DFT results

## a-InGaZnO4 (low density, 5.24 g/cc), In atom (bonded to 5 O; 3.73 Å from the defect) at interstitial H (charge -1; as H on metal; nearest metals Zn at 1.7 Å, Zn at 1.8 Å, Zn at 3.5 Å, Ga at 3.6 Å and In at 3.7 Å)
DFT-r2SCAN results
remark: such values missed their lab check, which had only other elements; a learned potential made the glass; usually not the lowest form at this charge; includes a lasting rearrangement of the glass
¹¹⁵In quadrupolar coupling constant C_Q: 219 MHz
electric-field-gradient (EFG) asymmetry η: 0.21